DFT results

orthorhombic PtPdAg4 (Pmmm) / PBEsol / K_0: 155 GPa